DFT results

Q: What does optB86b-vdW give for Pt<sub>5</sub>Zn<sub>4</sub>Ga intermetallic in Cmmm?
A: The formation energy is -0.6 eV per atom.

Q: What does r2SCAN give for BeIn2S4 in Pnma?
A: The formation energy is -0.9 eV per atom.

Q: What does r²SCAN+rVV10 give for Hg(IO3)2 in P21?
A: The formation energy is -0.4 eV per atom.

Q: What does r²SCAN+rVV10 give for the cesium yttrium cadmium telluride CsYCd<sub>2</sub>Te<sub>4</sub> in C2/m?
A: The formation energy is -1.1 eV per atom.